Computed values

formula & space group & case & method & remark & result \\
\hline
two-layer pseudowollastonite (CaSiO3) & - & point defect Cr_Si (site 2 of 2), 1 in 6 & DD-r2SCANH & - & computed largest gap near E_F 6.463 eV; computed HOMO-LUMO gap 6.463 eV; total magnetization of the cell 2 Bohr magnetons; largest on-site spin moment 1.656 Bohr magnetons \\
TaNb2WS8 & R3m & neutral point defect V_S (site 6 of 8), 36-atom cell, from the pure elements & rVV10 & - & energy of formation 2.47 eV \\
HfSb2 & P4/nmm & - & r²SCAN & - & N(E) within ~0.4 eV of E_F 0.321 states/eV per atom \\
A15 V3Sb & Pm-3n & - & r2SCAN+D3(BJ)+SOC & - & N(E) within ~0.4 eV of E_F 0.689 states/eV per atom \\
Ca3Mn2CoRu3P6 & F222 & - & PET-OMat-S (machine-learned potential) & - & polycrystalline shear wave velocity 3.562 km s⁻¹; elastic Debye temperature θ_D 467.3 K \\
NiBi2PtO6 & R3 & neutral H interstitial, 30-atom cell & r2SCAN+rVV10 & - & computed largest gap near E_F 0.729 eV; computed HOMO-LUMO gap 0.729 eV \\
ordered MoSe0.5Te1.5 & Pm & two-dimensional (2D) nanosheet, 2 layers & r2SCAN+rVV10+SOC & doubtful & E_vac − E_F 4.53 eV \\
(101)-oriented ScTi2Co3 surface & P4/mmm & 11.3 Å film & SevenNet-0 (machine-learned potential) & - & surface energy σ 1.87 J/m^2 \\
IrPS3Se & P-1 & - & rVV10 & - & computed largest gap near E_F 1.164 eV; computed HOMO-LUMO gap 1.164 eV \\
La2Ag4ZnGa3 & P-4m2 & neutral Zn-on-Ag antisite (site 2 of 3), 30-atom cell & r²SCAN & - & N(E) within ~0.4 eV of E_F 0.582 states/eV per atom \\
(11-20)-oriented BaPtTeO6 surface & P312 & 10.5 Å film & LDA & doubtful: the cells may differ in a second way, such as a distortion that only some of them made, so their differences needn't come from the stated change & ionization potential (IP) 5.73 eV \\
(11-20)-oriented PtAu2 surface & P-3m1 & 4.3 Å film & GAM & doubtful: it includes the strain energy of another functional's geometry & surface energy σ 1.05 J/m^2 \\
Ir2ZnGa & Fm-3m & neutral Ir vacancy, 32-atom cell, from the pure elements & PBEsol & doubtful & energy of formation 0.92 eV \\
layered LiCrO2 & R-3m & N substituting for O, 1 in 14 & HSE06 & not the ground state & computed HOMO-LUMO gap 2.162 eV; total magnetization of the cell 20 Bohr magnetons; largest on-site spin moment 2.873 Bohr magnetons \\
SrMnF5 & C2/c & Br substituting for F (site 1 of 3), 1 in 20 & WC & not the ground state & total magnetization of the cell 16 Bohr magnetons; largest on-site spin moment 3.650 Bohr magnetons \\
In3GaNAs3 & P1 & point defect Pb_Ga, 1 in 4 & HSE06 & - & substitution energy 1.50 eV \\
(100)-oriented Rb2UO4 surface & I4/mmm & 10.8 Å film & PBEsol & - & computed lowest direct bandgap 0.886 eV \\
Sr2PtH6 & Cmce & (110) surface, 5.1 Å film & HSE06 & - & computed lowest direct bandgap 3.498 eV \\
ScMnS2 & P4/mmm & - & r²SCAN & - & Poisson's ratio from the Hill-averaged bulk and shear moduli 0.280; polycrystalline longitudinal sound velocity 6.400 km s⁻¹; polycrystalline shear wave velocity 3.536 km s⁻¹; elastic Debye temperature θ_D 451.3 K \\
TaO2F & Imma & neutral point defect V_F, 32-atom cell & HSE06 & doubtful & total magnetization of the cell 0.000 Bohr magnetons; largest on-site spin moment 0.000 Bohr magnetons \\
Mg3MoO6 & R3 & - & DD-RSH-CAM & - & computed largest gap near E_F 5.183 eV; computed HOMO-LUMO gap 5.183 eV \\
Sc4ZrTi3Co8 & Pm-3m & - & SevenNet-0 (machine-learned potential) & - & V/N 14.7 Å3/atom \\
CrPt6Ni & P4/mmm & neutral point defect V_Pt (next to 4 Ni and 8 Pt), 32-atom cell & r²SCAN & - & average outward displacement of the defect's nearest neighbors -0.046 angstrom; largest atomic shift in the host crystal 0.066 angstrom \\
tetragonal Cu3AsS4 & - & point defect N_S, 1 in 16 & r2SCAN+SOC & - & N(E) within ~0.4 eV of E_F 0.331 states/eV per atom \\
In5Ga3Se7S & P1 & neutral point defect In_i, 32-atom cell, from the pure elements & HSE06+D3(BJ) & doubtful: it includes the strain energy of another functional's geometry & energy of formation 1.57 eV \\
PdN2O6 & P21/c & sheet, 2 layers & v2-sregTM & - & EA 5.30 eV \\
(001)-oriented Ti3Cu2Al4 surface & C2/m & 13.5 Å film & r2SCAN+rVV10 & - & surface energy σ 1.97 J/m^2 \\
(100)-oriented MgGa surface & Cmcm & 9.8 Å film & r²SCAN & doubtful & N(E) within ~0.2 eV of E_F 0.315 states/eV per atom \\
Ti2RhCuAl8 & P4/mmm & point defect Si_Al (next to 5 Al, 2 Rh and 2 Ti), 1 in 16 & PET-MAD-S 1.6 (machine-learned potential) & - & substitution energy -0.02 eV \\
Li3TaO4 & Pmn21 & - & PBEsol & - & G_VRH 18.24 GPa; Young's modulus (Voigt–Reuss–Hill average) 48.06 GPa; Poisson's ratio from the Hill-averaged bulk and shear moduli 0.318; polycrystalline longitudinal sound velocity 3.711 km s⁻¹; polycrystalline shear wave velocity 1.918 km s⁻¹; elastic Debye temperature θ_D 286.4 K \\
(100)-oriented Li2TlAsS4 surface & I-42m & 9.9 Å film & HSE12+SOC & - & computed band-gap energy 3.07 eV \\
(010)-oriented In2Sn5 surface & Immm & 11.2 Å film & r²SCAN & - & E_vac − E_F 4.16 eV \\